Computed values

| formula | space group | case | theory | result |
|---|---|---|---|---|
| As7 Ga6 In1 | No. 160 | neutral vacancy on the As sublattice (V<sub>As</sub>) (site 6 of 7), cell size N<sub>atoms</sub> = 42 | hybrid DFT (HSE06) | calculated maximum bandgap in the neighbourhood of the Fermi energy 0.260 eV; calculated HOMO-LUMO energy gap ΔE<sub>HL</sub> 0.000 eV |
| ordered Hf<sub>0.75</sub>Ti<sub>0.25</sub>Se<sub>2</sub> | No. 164 | Br dopant on a Se site (Br<sub>Se</sub>) (site 3 of 4), site fraction 1/24 | r²SCAN+D3(BJ) | lattice parameter along the a axis 3.714 Å; average distance from the impurity site to the 3 nearest atoms 2.804 Å; change in average atomic volume 0.632 % |